| Compound | Symmetry | Case | Functional | Remark | Phonon thermal conductivity along the b axis at room temperature from r²SCAN Boltzmann transport calculations with the mass of one atomic species modified [W/mK] | r²SCAN Boltzmann transport lattice thermal conductivity κ_lat along c at room temperature with an artificial mass for one element [W/mK] |
|---|---|---|---|---|---|---|
| LiMn(PO4)(OH) | P-1 | temperature: 300, mass of: Li, mass: 1.0 | Boltzmann equation in r2SCAN, with Li's mass set to 1 | without scattering by spins | 7.37 | 6.30 |